Calculated properties

Q: What does r2SCAN+rVV10 give for a shorted PbTiO3 FeCAP (P4mm phase, (001) orientation) with MoO2-terminated SrMoO3(001) on both sides (film: 17 cation layers, termination: PbO, electrodes: SrMoO3 (cubic perovskite) strained to the film, model: abrupt single-domain) (remark: the same calculation in HSE06 missed its lab check; sensitive to the k-mesh; carriers spilled into the film in r2SCAN+rVV10, so barriers and fields reflect a pinned band edge, not the interface)?
A: The electron barrier height for polarization directed away from the interface is 0.30 eV, the E_C − E_F at the interface that the polarisation points towards is -0.58 eV, the Φ_p (P pointing away from the interface) is 1.68 eV and the Schottky barrier for holes Φ_Bp (P toward the contact) is 2.57 eV.